Simulation summary

crystal  space group  case  theory  remark  result
NbCuRhAl  P4mm  -  OFR2  -  volume per atom 14.0 A^3/atom
rhombohedral Sn2HfSiO6  R3  -1% biaxial strain in the (0001) plane  GW (G0W0 from HSE06)  -  calculated energy band gap 3.55 eV
hexagonal RbCaCO3F  P-6m2  -  SevenNet-0+D3(BJ) (machine-learned potential)  without LO-TO splitting  highest phonon wavenumber at q = 0 (without LO–TO splitting) 1418 cm-1
rhombohedral TiCuAl2  R3m  -  optB86b-vdW  doubtful  mean Fermi speed 3.700 10⁵ m/s
rhombohedral AlGa  R-3m  -  hybrid DFT (HSE06)  -  volume per atom 17.1 A^3/atom
tetragonal Ag2WSe4  I-42m  -  rVV10  doubtful  electron band mass 0.62 m0
cubic PdGe  P2_13  on the lattice of NiGe  DFT (r2SCAN)  -  lowest zone-center optical phonon frequency (negative if imaginary) 85.45 cm-1
Rh6ZnGaSn4  P6/mmm  -  hybrid DFT (HSE06)  -  calculated energy band gap 0.00 eV